Computed values

compound; symmetry; system; method; remark; result
near-interfacial V_O in an amorphous La2O3/HfO2 bilayer, both layers amorphous; -; 3-coordinated site (all Hf) in a-HfO2, 5.4 Å away from interface 1, E_F at the top of the a-La2O3 valence band, μ set by molecular O2; r2SCAN; "one site in one model; the carrier is trapped on other atoms nearby; not checked against measurements"; formation energy for a defect charge of -1 9.96 eV
gaseous GaC10H17N2, the monomer of Ga2(C9H14N2)2(Me)2 (C9H14N2 has SMILES CC(C)(C)[N-]Cc1ccc[n-]1); -; from the C2/c crystal, 4 f.u. per primitive cell, hypothetical, assumed isostructural with the Al analogue; rev-vdW-DF2; -; magnitude of the molecular dipole 3.81 D
transition state (TS) of the gas-phase silylation Ti(N(CH3)2)4 + SiH2Cl2 → Ti(N(CH3)2)3(SiHCl2) + HN(CH3)2; -; step 2 of 2 on the singlet surface; ωB97X-D3(BJ); -; "imaginary frequency ν‡ (absolute value) 52 cm-1; sum of Hirshfeld charges on the atoms of the first reactant 0.50 e"
bare Pt(111); -; adsorbed product of the step AlMe2* → AlMe* + Me* (earlier: AlMe3 monomer dissociates at its bond to Me), coverage 0.94 per nm²; r²SCAN on r²SCAN+rVV10 geometries; "one Me had left the Al atom beforehand, which the equation doesn't show; the program warned about the relaxation's electronic state; the product may have lower forms"; Φ (with adsorbate) 5.13 eV
Al5W; P6322; interstitial O next to a vacancy of W; r2SCAN; -; "Ω_rel (supercell size: 216 sites) 9.0 Å3; shortest defect–Al distance 1.81 Å; O–vacancy-centre distance 2.44 Å"
ZrO2 in the antipolar Pbca structure with a cation-site Ce doping level of 12.5%; -; epitaxially strained to the (111) plane of the polar phase at -2% biaxial strain, in its own lowest-energy orientation, single Zr28Ce4O64 SQS; r²SCAN+rVV10; not checked against measurements; energy relative to the polar orthorhombic Pca2_1 film -10.2 meV per formula unit
N on Si's site near the interface of pseudomorphic Si0.75Ge0.25 on Si(001); -; 2.4 Å into the Si from interface 1, at a site bonded to 4 Si; HSE06; "one site in one model; this method missed its lab check; includes rebonding"; "Franck–Condon (vertical) charge transition level, +1 → 0, above the Si0.75Ge0.25 valence band edge 0.49 eV; structural relaxation energy after vertical charging, q = +1 to q = 0 0.36 eV; Franck–Condon (vertical) charge transition level, 0 → +1, above the Si0.75Ge0.25 valence band edge -0.24 eV; structural relaxation energy after vertical charging, q = 0 to q = +1 0.37 eV; configuration-coordinate difference ΔQ between the +1 and 0 charge states 5.4 amu^½ Å"
vacancy-compensated Ho-doped Pca2₁ HfO2, Ho on 12.5% of cation sites and vacancies on 3.12% of O sites; -; cell and ions relaxed to zero stress, single Hf28Ho4O62 SQS cell; r2SCAN; not checked against measurements; tr(ε_∞)/3 4.58
monoclinic gallia; -; In atom occupying a Ga lattice site neighboring a Ca atom occupying a Ga lattice site, charge 0, spin 1/2, on the Ga site with 6 O at a mean 2.00 Å and the Ga site with 6 O at a mean 2.00 Å, about C1 symmetry, nucleus: Ga with 6 O at 1.93 to 2.06 Å, 2.06 Å from the atom with the most spin; PBEsol on HSE06 geometries; the isotropic part lacks core polarization; "⁶⁹Ga isotropic hyperfine coupling -37.2 MHz; dipolar hyperfine coupling T(⁶⁹Ga) (A∥ = A_iso + 2T) -0.26 MHz"
a-In–Ga–Zn–O with cation ratio In:Ga:Zn = 2:3:1; -; "O atom (of a hydroxyl; neighbours Zn at 1.97 Å (which has 4 O), In at 2.14 Å (5 O), In at 2.55 Å (6 O); H at 0.974 Å; 0.97 Å from the defect) at interstitial H (charge +1; as a hydroxyl; nearest metals Zn at 2.3 Å, Ga at 2.6 Å, In at 2.6 Å, In at 2.7 Å and Ga at 2.9 Å), broadened by 1 eV, energy scale aligned to the experimental peak of ZnO"; LAK with a full core hole on r²SCAN geometries; "such values missed their lab check; a learned potential made the glass"; "leading-edge position of the O K-edge XAS at σ_abs = 0.25 Mb 533.10 eV; O K-edge absorption centroid position in the 528–548 eV window 539.56 eV; O K-edge NEXAFS peak position (1st of 4) 537.0 eV; O K-edge photoabsorption peak location (no. 2 of 4) 538.6 eV; O K-edge absorption peak energy (3rd of 4 peaks) 543.7 eV; 4th peak energy in O K-XANES (of 4 peaks) 547.0 eV"
V2N (divanadium nitride); P-31m; Bi impurity, element-rich limits at μ_i = μ_i(pure element) or where a vacancy formation energy reaches zero, other compounds neglected; r2SCAN; "this method missed its lab check; this route is in doubt"; "equilibrium activation energy for diffusion by the V vacancy mechanism, relative to its most stable site (V-rich limit) 3.37 eV; activation energy for V-vacancy-mediated diffusion at equilibrium under N-rich conditions, referenced to the most stable site 1.73 eV"
SiH3 adsorbed on the (321) face of molybdenum with an existing adlayer of 1.8 acac/nm²; -; 1.67 nm² cell, acac: acetylacetonate; rev-vdW-DF2; "this method missed its lab check on clean surfaces; the layer has a lower arrangement that the search missed; the clean surface's cell may differ in width"; change in adsorbate binding energy from the clean surface (positive = weakened, negative = strengthened) -0.15 eV
zinc-blende gallium(III) arsenide; -; As vacancy neighboring a N atom occupying an As lattice site, total magnetization (μB): 1 for q = 0, 0 for q = -1, metastable minimum for q = 0; HISS; "one charge is never the lowest (negative U); one vibration describes it poorly; such values missed their lab check"; "S (q = 0, from the q = -1 geometry) 70; effective vibrational energy ħΩ of the charge 0 state along the 0/-1 configuration coordinate 11 meV; S (q = -1, from the q = 0 geometry) 44; effective vibrational energy ħΩ of the charge -1 state along the 0/-1 configuration coordinate 13 meV; PL FWHM (0 K, electron capture, initial charge 0) 0.10 eV; free-to-bound emission linewidth at 0 K (hole capture in charge state -1) 0.11 eV"
OH-terminated a-InGaZnO4, 6.9 OH/nm²; -; etch step *Zn + *OH + HF(g) → *Zn-F + H2O(g) (HF turning OH into H2O, with its F going to Zn), 1.16 nm² supercell; r²SCAN+rVV10; "not checked against measurements; one patch of a glass that a learned potential made; the surface is metastable, as it has a lower form"; "adsorption energy before reaction (negative if bound) -0.97 eV; ΔE (separated reactants → separated products) 0.23 eV; lowest reaction energy found among the sites, separated reactants to separated products -0.33 eV; reaction energy from the separated reactants to the adsorbed products, before desorption -1.34 eV"
ordered ZnSe0.25S0.75; P-43m; Te atom occupying a Se lattice site, chemically ordered alloy; HSE06; -; only stable charge state q 0.00 e
zinc-blende InP; F-43m; Mg on In's site next to O on P's site, charge 0, C3v symmetry, local vibrational mode: the 3rd highest of 4, shared by the defect's Mg and O, in a phonon gap; r2SCAN; -; "fractional contribution to the mode's kinetic energy from the 2nd largest contributor of 3 indium atoms 2.37 Å from the defect's oxygen 0.03; KE(In)/KE(mode) for In at 2.37 Å from defect O (3rd highest ratio of 3 such atoms) 0.03; displacement angle θ relative to ⟨111⟩ (defect Mg) 2 degrees"